First-principles data

compound; symmetry; system; theory; remark; result
(100) zinc silicate surface; No. 121; slab thickness = 11.8 Å; DFT-r2SCAN; -; surface energy σ 1.02 J m-2
Rb2TaF2Br4; C2/m; (110) surface, 11.9 Å film; DFT-PBEsol; -; surface energy σ 0.06 J m-2
(110) AlAg2Pd2 surface; No. 139; slab thickness = 8.2 Å; DFT-PBEsol; -; theoretical band gap 0.00 eV
FeMoTi6; No. 139; substitutional W impurity at the Mo site (W_Mo), site fraction 1/4; MS0; doubtful: it includes the strain energy of another functional's geometry; substitutional energy 0.41 eV
(010) CuGe2P3 surface; No. 9; slab thickness = 11.3 Å; r²SCAN+D3(BJ)-ATM; -; work function 4.78 eV
Pt9Pd3La2Sb2; No. 139; -; PET-MAD-S 1.6 (machine-learned potential); -; bulk modulus B 152 GPa
MgSbSe2Br; C2/m; (010) surface, 7.9 Å film; DFT-PBEsol; -; surface energy σ 0.37 J m-2
(001) ordered Sn0.2Ge0.4Si0.4 surface; No. 12; H-passivated thin film, t = 11.0 Å; HSE03; -; theoretical band gap 1.23 eV
(0001) Al3Zn4 surface; No. 176; slab thickness = 11.5 Å; HSEsol; -; theoretical band gap 0.00 eV
Al5In3N6P2; No. 156; neutral Al-on-In antisite defect (Al_In) (site 2 of 3), 64 atoms per supercell; DFT-r2SCAN; -; electronic density of states near the Fermi level (within about 0.4 eV) 0.052 states/eV per atom
Rh4ScMg; No. 216; -; PBEsol+DMFT; -; "long-time d-shell moment in the paramagnet (maximum over sites) 0.073 μB; largest equal-time local magnetic moment of any d shell 1.214 μB"
Pb5STe4; C2/m; -; DFT (LDA); doubtful; m_e* 0.12 m0